r2SCAN-D4/SMD//B3LYP-D4 gives the aqueous cleavage of the Si-N bond of Si(OH)3-NHBH2 (a cluster model of SiBN) by water (3 further explicit waters, in pure water, associative path) (remark: this method missed its lab check; ωB97M-V's Si-N barriers are far below those from measured etch rates) a maximum Gibbs energy rise from the reactants or any minimum to a later transition state at 25 °C of 95.2 kJ/mol and a log10 of the reaction rate per bond in 1/s from the Eyring equation for pure water at 25 °C of -3.9.

r2SCAN-D4//rev-vdW-DF2 gives the sublimation Al2(C7H10NO)2(Me)4(s) → Al2(C7H10NO)2(Me)4(g) (C7H10NO has SMILES [O-]N=C1CC2CCC1C2) (molecular crystal, space group C2/c, 2 formula units per primitive cell) (remark: the same calculation in rev-vdW-DF2 missed its lab check on differences between like compounds) a magnitude of the static lattice energy (vibrations neglected) of 137.8 kJ/mol, an enthalpy of sublimation at 298 K, estimated as the static sublimation energy minus 2RT of 132.8 kJ/mol and a D4 dispersion correction to the static sublimation energy of 87.5 kJ/mol.

r2SCAN-D4//ωB97X-D3(BJ) gives the gas-phase dissociative ionization e⁻ + MoO2(NEtMe) → MoO(NEtMe) + O⁺ + 2 e⁻ (remark: not checked against measurements) a thermodynamic energy threshold E_thr at 0 K of 20.48 eV.

r2SCAN-D4//ωB97X-D3(BJ) predicts that the gas-phase dissociative ionization e⁻ + ZrCl3(OSiMe3) → ZrCl2(OSiMe3) + Cl⁺ + 2 e⁻ (remark: not checked against measurements) has a thermodynamic energy threshold E_thr at 0 K of 18.08 eV.

r2SCAN predicts that O hopping between interstitial positions in Rh (No. 225) (at the highest saddle for diffusion in three dimensions, O next to 3 Rh) has a q_Bader(O) of -0.87 e and an O Bader volume of 7.3 Å³.

r2SCAN gives an O atom (bonded to 3 In and 1 Ga; 3.20 Å from the defect) at interstitial H (charge -1; as a hydroxyl; nearest metals Ga at 2.3 Å, In at 2.5 Å, In at 2.5 Å, In at 2.8 Å and Ga at 2.9 Å) in amorphous 3:1:1 indium-gallium-zinc oxide (remark: not checked against measurements; a learned potential made the glass; it may ionize in a larger cell; metals trap two of the electrons, and in HSE06 such forms are almost never as stable as charge +1; includes a lasting rearrangement of the glass; without the cell's charged background, about 0.2 eV higher per unit of positive charge; with the core hole its sign may differ) an initial-state contribution to the O 1s binding energy shift from the average over O atoms in the defect-free film of 0.02 eV and a ΔE_B(O 1s, initial state) with respect to the same site in the defect-free cell of 0.06 eV.

RPBE//r2SCAN+rVV10 predicts that the reaction OH* + aniline → NHPh* + H2O (surface group's replacement) on m-ZrO₂(1̄11) surface hydroxylated with 4.5 bridge-bonded OH per nm² (1.33 nm² cell) (remark: not checked against measurements; the barrier may be largely the molecule's release from another site; the product isn't quite the equation's) has an E_a (relative to the adsorbed state) of 0.44 eV, a transition-state energy relative to the separated reactants of 0.30 eV, an E_b,rev referenced to the adsorbed products of 0.02 eV and an overall barrier height, largest energy difference between any state and a later, higher one, counting desorption of 1.00 eV.

HSE06 on r2SCAN geometries predicts that an H atom (neighbours In at 1.81 Å (which has 5 O), In at 2.14 Å (5 O); nearest O at 2.76 and 2.82 Å) at an O vacancy holding one H (charge +1; as H on metal; the missing O was bonded to 3 In; nearest metals In at 1.9 Å, In at 2.3 Å, In at 2.4 Å, In at 3.4 Å and In at 4.0 Å) in non-crystalline In₂O₃ (remark: such values missed their lab check, which had only other elements; a learned potential made the glass) has a ²H NMR quadrupolar coupling parameter C_Q of 0.047 MHz and an electric field gradient asymmetry parameter of 0.43.

transition-state theory on r2SCAN+rVV10 gives the reaction Sn (second layer) + Si (top layer) → Sn (top layer) + Si (second layer) (direct exchange between the top two layers; the two bonded atoms swap places directly, with no adatom or vacancy to help) on biaxially strained Cl-covered Si(001)-(2×1), ε = +1.5% (2.44 nm² cell) (remark: not checked against measurements) a log10[k(400 °C)/s⁻¹] of -11.4, a log10[k(600 °C)/s⁻¹] of -5.7, a log10[k(800 °C)/s⁻¹] of -2.1 and a log10[k(1000 °C)/s⁻¹] of 0.3.

r2SCAN+rVV10 predicts that a free-standing β-Ga₂O₃ (001) slab (C2/m phase) with 6 cation layers (indexed on a 12.2 × 3.0 × 5.8 Å cell, 2×1 cell, with 2 H2O taken up on each face per 37 Å² cell) (remark: not checked against measurements) has an energy relative to the bulk β (C2/m) phase and free H2O at 0 K of -21.7 meV per cation.

r2SCAN + a Boltzmann size-effect model predicts that RhSi (Pnma) ((001) top surface, current along [010], single crystal with fully diffuse surfaces) (remark: not checked against measurements; its bulk resistivity comes from a calculation that missed its lab check) has a resistivity of a 5 nm wide square wire at 295 K of 39.5 micro-ohm cm, a resistivity of a 10 nm wide square wire at 295 K of 31.2 micro-ohm cm and a resistivity of a 20 nm wide square wire at 295 K of 27.3 micro-ohm cm.

r2SCAN + transition-state theory with a kT/h prefactor gives an O vacancy near the interface of amorphous Al2O3 on amorphous In3GaZn2O8 (2.4 Å into the amorphous In3GaZn2O8 from interface 2, total charge +1, reaction: H in the O vacancy → the vacancy + H on a nearby anion) (remark: one path at one site in one model; may include a change elsewhere in the stack; an end point may not be fully relaxed; not checked against measurements) a log10 k_f (k_f in s⁻¹, ZPE-corrected) at 125 °C of 2.3, a log10 k_f (k_f in s⁻¹, ZPE-corrected) at 400 °C of 6.9, a log10 of the reverse-reaction rate per second with zero-point vibrational energy correction, 125 °C of 2.2 and a log10 of the reverse-reaction rate per second with zero-point vibrational energy correction, 400 °C of 6.8.

rev-vdW-DF2 predicts that the band of the O-H stretch of hydrogen-bonded OH bonded to Si (the highest in wavenumber of 3 such; one mode per cell) at the reacting site before the step O-H* + HfCl4 → O-HfCl3* + HCl on amorphous SiO₂ slab bearing 4.1 OH per square nanometer of surface (1.5 nm² cell) (remark: such values missed their lab check in r2SCAN+rVV10; one small patch, and a learned potential made the glass) has a harmonic wavenumber of 3517 cm-1.

r2SCAN gives the As–B complex (As_Ge–B_Ge) in α-Ge (at the measured lattice, charge 0, atom: As with 1 B at 2.18 Å and 3 Ge at 2.52 Å, part of the defect) a ground-state q_Bader(As) of -0.35 e.

ωB97M-V//ωB97X-D3(BJ) gives the gas-phase dissociative electron attachment e⁻ + Zn(CH2SiMe3)Cl → ZnCl + CH2SiMe3⁻ (remark: not checked against measurements) a thermodynamic energy threshold E_thr at 0 K of 2.39 eV.

PBEsol on HSE06 geometries gives the Ti–H complex (Ti_Si–Hᵢ) in beta-N₄Si₃ (No. 176) (charge -2, spin 1/2, about Cs symmetry, nucleus: Si with 4 N at 1.69 to 1.76 Å, 3.28 Å from the atom with the most spin, mean of 2 alike) a spin density integrated over the atom's Voronoi cell of 0.007 electrons.

ωB97M-V/SMD//B3LYP-D4 with 12 explicit outer waters gives the complex formation equilibrium [Ru(H₂O)₆]³⁺ + C₃H₁₀N₂ ⇄ [Ru(C₃H₁₀N₂)(H₂O)₄]³⁺ + 2 H₂O in aqueous medium (ligand, in any protonation state: 1,3-diaminopropane) (remark: this method missed its lab check; the method's mean absolute error on like measurements is 1.8 log units) a binding constant expressed as log10 K at 25 °C of 21.4 and a ΔG°_rxn(25 °C) of -122.3 kJ/mol.

harmonic transition-state theory on r2SCAN+rVV10//rev-vdW-DF2 gives decomposition of adsorbed CHC(C)O to adsorbed CCO and adsorbed CH on the Ir(211) surface (remark: the same calculation in rev-vdW-DF2 missed its lab check on barriers) a log10 of the rate constant of the forward reaction in s⁻¹ at 200 °C of 3.8, a log10 of the rate constant of the forward reaction in s⁻¹ at 300 °C of 5.5, a log10 of the rate constant of the forward reaction in s⁻¹ at 400 °C of 6.7 and a log10 of the reverse rate coefficient in s⁻¹ per surface site at 300 °C, for unit coverages of the reacting species of 4.0.

r2SCAN with semicore states gives an O atom (bonded to 2 In, 1 Ga and 1 Zn at 1.84 to 2.34 Å) in amorphous 2:2:1 indium-gallium-zinc oxide (defect-free, quenched sample 1) (remark: such values missed their lab check; a learned potential made the glass) a ¹⁷O quadrupolar coupling constant C_Q of 3.38 MHz.

r2SCAN on r2SCAN+rVV10 geometries gives a surface Cu atom (bonded to 9 Cu, and to O of the adsorbate; 0.1 Å above the adsorbate-free surface's top heavy atom) beside intact adsorbed ethylene glycol on bare Cu(111) (coverage 1.14 per nm²) a Bader atomic charge q(Cu) in the electronic ground state of 0.16 e and a q_Bader(Cu) with the core hole (hole charge included) of 0.66 e.

r2SCAN+rVV10//PBE0-D3(BJ) gives the gas-phase reaction Rh(acac)(cod) → Rh(cod) + acac (acac: acetylacetonate, cod: 1,5-cyclooctadiene) (remark: not checked against measurements) an enthalpy change for the reaction at 298 K of 432.7 kJ/mol.

r2SCAN gives one impact of a neutral 25 eV Ar atom on Cl/Si(100)-(2×1) (two Cl per dimer, one on each atom) (incident along the normal, aimed at a point 0.1 Å from the highest Si atom, on a line that passes 0.75 Å from Cl 1.9 Å above the top and 0.10 Å from Si at the top, slab at 0 K, at the moment of the greatest force on the projectile) (remark: not checked against measurements; one trajectory, not a mean) a potential energy referenced to the undisturbed surface and a distant projectile of 10.74 eV.

ωB97M-V/SMD//B3LYP-D4 predicts that the breaking of the Si-N bond in a cluster model of SiCN, Si(NH₂)₃-NHCH₃, on reaction with H₃PO₄ in the aqueous phase (3 further explicit waters, etchant at 1 mol/L, associative path) (remark: this method missed its lab check; the change with temperature is unreliable; probably overstates the barrier, as another protonated group would leave first; ωB97M-V's Si-N barriers are far below those from measured etch rates) has a maximum Gibbs energy rise from the reactants or any minimum to a later transition state at 80 °C of 45.5 kJ/mol, a per-bond log10 TST rate (rate in s⁻¹) for 1 M etchant at T = 80 °C of 6.1, a maximum Gibbs energy rise from the reactants or any minimum to a later transition state at 160 °C of 44.7 kJ/mol and a per-bond log10 TST rate (rate in s⁻¹) for 1 M etchant at T = 160 °C of 7.6.

HSE06 on r2SCAN geometries predicts that a Ga atom (neighbours O at 1.81, 1.87, 1.99 and 2.02 Å; nearest metal Ga at 3.05 Å; 1.84 Å from the defect) at an O vacancy (charge +1; the missing O was bonded to 3 Ga; nearest metals Ga at 1.8 Å, Ga at 1.8 Å, Ga at 2.6 Å, Ga at 3.5 Å and Ga at 3.5 Å) in amorphous ternary oxide containing gallium and zinc in a mole ratio of 2 to 1 (remark: not checked against measurements; a learned potential made the glass; this method's Ga and In couplings were 30 to 70% too small in two measured radicals; the isotropic part lacks core polarization; this form is never the stable one in HSE06) has a ⁶⁹Ga isotropic HFC constant of 231 MHz, a gallium-69 principal hyperfine value of least magnitude of 214 MHz, a gallium-69 principal hyperfine parameter A of intermediate magnitude of 216 MHz and a largest-magnitude ⁶⁹Ga A-tensor principal component of 262 MHz.

r2SCAN gives a Ga atom (with a share of the trapped electrons; neighbours O at 1.88, 1.90, 2.05 and 2.16 Å; nearest metal Zn at 2.91 Å; 1.86 Å from the defect) at an O vacancy (charge 0; the missing O was bonded to 1 In, 1 Ga and 1 Zn; nearest metals Zn at 1.6 Å, Ga at 1.9 Å, In at 1.9 Å, Ga at 2.6 Å and Ga at 3.0 Å) in non-crystalline InGaZnO₄ (remark: not checked against measurements; a learned potential made the glass; with the core hole its sign may differ) an initial-state contribution to the Ga 1s binding energy shift from the average over Ga atoms in the defect-free film of 0.14 eV and a ΔE_B(Ga 1s, initial state) with respect to the same site in the defect-free cell of 0.14 eV.

LDA gives an anatase cell of 16 TiO₂ units in which magnesium replaces 1 of the titanium atoms and 1 oxygen atom is missing (lowest arrangement found, stress-free, space group Pm, the ideal anatase cell's axes a ≤ b) (remark: the same calculation in r2SCAN+rVV10 missed its lab check; the cell is polar, so this may be a frozen ferroelectric's response) a frequency of the soft mode polarized along a of 200 cm-1, a soft-mode wavenumber along b of 253 cm-1, a wavenumber of the soft transverse optical phonon polarised along c of 327 cm-1, a proportion of the ionic dielectric response along a arising from the soft phonon of 0.18, a fractional soft-mode contribution to ε_ion along b of 0.34 and a soft-mode fraction of the ionic dielectric constant along c of 0.19.

vdW-DF2 predicts that hexafluoroacetylacetone (enol) adsorbed on TiN(111), with a full layer of O in the places of the next N, and H on one O in three (coverage 1.08 per nm², intact) (remark: an idealized termination; a bond of the surface opens) has a shortest interfacial O-Ti bond, adsorbate O to substrate Ti of 1.93 angstrom.

r2SCAN+rVV10 predicts that a suspended 8-cation-layer-thick membrane cut parallel to the (100) plane of polar orthorhombic HfO₂ (Pmn2_1) (indexed on a 3.4 × 5.1 × 3.8 Å cell, bare) (remark: not checked against measurements) has an effective coordination number (ECoN) of cation layer 1, counted from the surface (average of the two surfaces) of 4.9, an effective coordination number (ECoN) of cation layer 2, counted from the surface (average of the two surfaces) of 6.4, an effective coordination number (ECoN) of cation layer 3, counted from the surface (average of the two surfaces) of 6.6 and an effective coordination number (ECoN) of cation layer 4, counted from the surface (average of the two surfaces) of 6.7.

r2SCAN predicts that a Si vacancy near the interface of HfO2/SiO2 on Si0.75Ge0.25(001) strained to Si (1.7 Å into the Si0.75Ge0.25 from interface 1, the upper (001) face of Si0.75Ge0.25 against SiO2, at a site bonded to 1 Ge + 3 Si, Fermi level at the VBM of Si0.75Ge0.25, against Si) (remark: one site in one model; includes a wider rearrangement of the stack; not checked against measurements) has a formation energy of the -1 charge state of 3.30 eV.

scalar-relativistic MP2 gives an isolated pair of neutral Mo and Ag atoms (lowest electronic state found, relative to the separate atoms) (remark: not checked against measurements) a potential energy of interaction with the atoms 1.6 Å apart of 15.05 eV, a potential energy of interaction with the atoms 2 Å apart of 1.747 eV, a potential energy of interaction with the atoms 2.2 Å apart of -0.231 eV and a potential energy of interaction with the atoms 2.4 Å apart of -1.041 eV.

PBE0-D3(BJ)//ωB97X-D3(BJ) predicts that electron ionization of gaseous Be(OH)₂ with neutral loss of Be(OH) to leave OH⁺ and 2 free electrons (remark: not checked against measurements) has a thermodynamic energy threshold E_thr at 0 K of 18.62 eV.

HSE06 on r2SCAN geometries predicts that an O atom (neighbours Zn at 1.89 Å (which has 4 O), Zn at 1.92 Å (4 O), Zn at 1.94 Å (4 O); 2.44 Å from the defect) at interstitial H (charge -1; as H on metal; nearest metals Zn at 1.7 Å, Zn at 1.8 Å, Zn at 2.4 Å, Zn at 2.6 Å and Zn at 2.6 Å) in amorphous 1:1:4 indium-gallium-zinc oxide (remark: such values missed their lab check; a learned potential made the glass; usually not the lowest form at this charge) has a ¹⁷O quadrupolar coupling constant C_Q of 4.41 MHz and an electric field gradient asymmetry parameter of 0.34.